Calculated properties

r²SCAN+rVV10 gives the ligand transfer F* + AlCl(CH3)2 → CH3* + AlFCl(CH3), which hands CH3 to a top Al atom (originally bonded to 2 O and 2 F; already with 1 CH3 in place of as many F) on α-Al2O3(0001) slab with a fluorinated surface holding 10.2 F per nm² (1.37 nm² slab cell) (remark: the saddle may be that of another motion; the starting surface has a lower form) a carbon-aluminum distance in the transition-state geometry, for the bond that forms of 2.04 Å, an aluminum-fluorine distance in the transition-state geometry, for the bond that forms of 1.75 Å, an interatomic Al-C distance in the activated complex (bond cleaved by the reaction) of 3.84 Å and a lower bound for the TS imaginary mode (magnitude) of 36 cm^-1.